First-principles data

| crystal | space group | system | functional | calculated energy band gap [eV] |
|---|---|---|---|---|
| tetragonal Ba<sub>5</sub>Sb<sub>2</sub>OSe | P4/mmm, no. 123 | - | hybrid DFT (HSE06) | 1.17 |
| triclinic C<sub>6</sub>H<sub>10</sub>Cl<sub>4</sub>N<sub>4</sub>Pt | P-1, no. 2 | pressurized to 1.5 GPa | DD-RSH-CAM | 6.07 |
| AgCrF5 | Immm | no spin | OFR2 | 0.00 |
| ZrPb | I41/amd | - | hybrid DFT (HSE06) | 0.00 |